DFT results

r2SCAN predicts that an extra Sn atom in PSG with P:Si = 1:8 (charge state q = 0, arithmetic mean over cells) (remark: not checked against measurements; the glass is a bond-switching model; a lower path may be missing; charge or spin leaves the guest in some cells) has a barrier for 10 Å migration out of its deepest site of 3.26 eV.
r2SCAN + one-dimensional multiphonon theory with HSE06 coupling gives carbon on the aluminum site (C_Al) in sapphire (Al2O3) (overall spin moment 0 μB when the defect charge is +1, 1 μB when it is 0) (remark: such values missed their lab check badly, and real capture can be far faster) a σ_p (direct multiphonon, 300 K, q = 0) of 5.5e-18 cm².
r2SCAN gives a Zn atom (bonded to 4 O; 3.98 Å from the defect) at interstitial H (charge -1; as a hydroxyl; nearest metals Zn at 2.6 Å, In at 2.8 Å, Ga at 2.8 Å, In at 2.8 Å and Zn at 2.9 Å) in amorphous In-Ga-Zn oxide (In:Ga:Zn = 3:1:2) (remark: not checked against measurements; a learned potential made the glass; it may ionize in a larger cell; metals trap two of the electrons, and in HSE06 such forms are almost never as stable as charge +1; without the cell's charged background, about 0.2 eV higher per unit of positive charge; with the core hole its sign may differ) an initial-state ΔBE(Zn 1s) vs. the Zn mean in the defect-free film of 0.07 eV and an initial-state contribution to the Zn 1s binding energy shift, referenced to the same atom with no defect present of 0.04 eV.
PBEsol gives adsorbed atomic C on the (111) surface of Rh (space group Fm-3m, #225) (C adsorbed in a threefold fcc hollow at the close-packed B step (triangular microfacet), coordinated to 2 edge and 1 terrace Rh, one adsorbate every 8.0 Å along the step, unreconstructed stepped (332) with 12.3 Å wide terraces) (remark: not checked against measurements; on a coarse k-mesh; may be a saddle) an E − E(most stable step site) of 0.59 eV.
r2SCAN ΔSCF on r2SCAN+rVV10 geometries predicts that a C atom (bonded to H and 2 O) of intact adsorbed HCOOH on hydroxylated β-Ga2O3(010), with 5.8 terminal OH and 5.8 bridging OH per nm² (coverage 0.73 per nm²) (remark: not checked against measurements; partly dissociated, with a bond stretched by over 18%; at best metastable, as a reacted form is lower) has an initial-state contribution to the C 1s core-level shift relative to C bonded to H and 2 O in gaseous HCOOH of 0.59 eV.
PBEsol gives the band of the O-H stretch of OH bonded to Al and Hf (one mode per cell) at the reacting site after the step O-H* + AlMe3 → O-AlMe2* + CH4 on (-111) facet of monoclinic HfO2 hydroxylated to 2.3 terminal and 2.3 bridging OH sites per nm² (cell area 1.3 nm²) (remark: the product may have lower forms) an average length of the stretching bonds of 0.977 Å.
RPBE-D3//r2SCAN+rVV10 gives Si(OEt)4 adsorbed on Si(111), with one Cl on each top Si atom (adsorbed as the whole molecule, 0.87 per square nanometre) (remark: not checked against measurements) an adsorbate binding energy E_b (more negative = stronger binding) of -0.59 eV.
RPBE on r2SCAN geometries predicts that the recoil ejection of GeO from the surface of clean Ge(100)-p(2×2) buckled-dimer surface after addition of 18.8 O atoms per nm² (outward-normal kick to the whole GeO group incl. shared ligands, 3 Ge-O and 1 O-Ge bonds to the surface, Ge 1.11 Å below the highest atom, 1.28 nm² cell, 0 K) (remark: the same calculation in r2SCAN missed its lab check on differences between elements' cohesive energies) has a frozen-fragment dissociation energy for loss of neutral GeO of 9.07 eV.
r2SCAN ΔSCF predicts that a Zn atom (neighbours O at 1.97, 1.98, 1.98 and 2.01 Å; nearest metal Zn at 2.90 Å; 3.42 Å from the defect) at interstitial H (charge +1; as a hydroxyl; nearest metals Zn at 2.3 Å, In at 2.5 Å, In at 2.6 Å, In at 2.8 Å and In at 2.9 Å) in non-crystalline In-Zn oxide of metal composition In:Zn = 1:2 (remark: not checked against measurements; a learned potential made the glass; without the cell's charged background, about 0.2 eV higher per unit of positive charge) has a XPS chemical shift ΔE_b of the Zn 2p level relative to its mean in the defect-free film of 0.09 eV.
HSE06 predicts that arsenic on the oxygen site (As_O) in monoclinic ZrO2 (O site in a shell of 3 Zr, mean radius 2.09 Å, charge states +7 and +6 with net moments of 0 μB and 1 μB respectively) (remark: it has rearranged away from the named sites; one charge is never the lowest (negative U); an unsure charge correction) has a total mass-weighted distortion ΔQ (+7/+6) of 5.67 amu^½ Å and a max. atomic displacement, +7/+6 of 0.61 Å.
r2SCAN+rVV10//rev-vdW-DF2 gives acac ligand detachment from Ru(acac)3* to give Ru(acac)2* + acac* on Ru(0001) with O preadsorbed at 5.0 × 10¹⁴ atoms/cm² (1.59 nm² cell, acac: acetylacetonate) (remark: the same calculation in rev-vdW-DF2 missed its lab check on clean surfaces' barriers; the barrier may be far too high, as the path may not begin at the reactant's lowest pose; DFT didn't follow the whole path; the clean surface's value is doubtful) a ΔE_a,app (covered − clean), with gas-phase reference states of 1.44 eV.
ωB97M-V/SMD//B3LYP-D4 gives the aqueous cleavage of the Si-O bond of Si((CH2)3NH2)(OH)2-OSiH3 (a cluster model of a low-k film or a silane's monolayer) by acid hydrolysis with H3O⁺ (explicit solvation by 3 further H2O, 1 mol dm⁻³ etchant, by an associative mechanism) (remark: this method missed its lab check; a structure keeps a stray imaginary mode) a ΔE_elec of TS1 (Si-O formation) vs. separated reactants of -57.2 kJ/mol.
PBE0-D3(BJ)//ωB97X-D3(BJ) predicts that the gas-phase ion-pair formation e⁻ + Hf(NMe2)2(OH)2 → Hf(NMe2)(OH)2⁻ + NMe2⁺ (rearranged) + e⁻ (remark: not checked against measurements) has a thermochemical reaction threshold ΔE(0 K) of 9.37 eV.
PBEsol on r2SCAN geometries predicts that indium diffusion by exchange with a vacancy in TaB2 (space group P6/mmm, #191) (substitutional on the Ta site, paired with V_Ta) (remark: not checked against measurements) has a vacancy–solute binding energy, positive for attraction of 0.18 eV.
rev-vdW-DF2 predicts that the band of the O-H stretch of weakly hydrogen-bonded OH bonded to Si (the lower in wavenumber of 2 such; 4 modes per cell) at the reacting site before the step O-H* + MoOCl4 → O-MoOCl3* + HCl on α-cristobalite SiO2(101) with 4.9 single silanols per nm² (1.6 nm² cell) has an average length of the stretching bonds of 0.981 Å.
LAK + Landauer transport gives Cu replacing Si at a (111) twin boundary in NiSi (MnP-type) (solute coverage of 0.88 nm⁻²) (remark: the same calculation in r2SCAN missed its lab check on pure metals' clean boundaries; the solute hardly binds there; the solute's site lies off the boundary plane; may not be converged) an excess specific resistance relative to the clean boundary of 0.050 fΩ m², a specific resistance of 1.67 fΩ m², an electron reflection coefficient R (mean) of 50.4 % and a Landauer–Büttiker conductance per unit area of 0.3012 ×10¹⁵ S/m².